Calculated properties

the reaction AlH(CH3)2* → Al(CH3)2* + H* on Al/Ni-terminated NiAl(110) precovered with 3.0 (EtCp) per nm², 1.64 nm² cell
functional: optB88-vdW//rev-vdW-DF2
remark: this method puts whole depositions too far uphill
reaction energy relative to isolated adsorbed species, without coadsorbate interactions: 0.17 eV

cyclo[C(CHCHO)CHCHCHCH]* + O* → cyclo[C(CHCO)CHCHCHCH]* + OH* on Rh(100)
functional: RPBE//rev-vdW-DF2
remark: not checked against measurements
reaction energy relative to isolated adsorbed species, without coadsorbate interactions: -0.09 eV

reaction Ir(C2H4)2(Cp)* → Ir(C2H4)(Cp)* + C2H4* on Ir(100)
functional: r2SCAN+rVV10//rev-vdW-DF2
remark: this method puts whole depositions too far uphill; an adsorbate's ring lies on the surface, and has nearly left its metal
reaction energy relative to isolated adsorbed species, without coadsorbate interactions: -3.91 eV

reaction NiH(tmeda)Cl* → Ni(tmeda)Cl* + H* on Al-terminated Ni2Al3(10-11), tmeda: tetramethylethylenediamine
functional: RPBE//rev-vdW-DF2
remark: this method puts whole depositions too far uphill
reaction energy relative to isolated adsorbed species, without coadsorbate interactions: -0.12 eV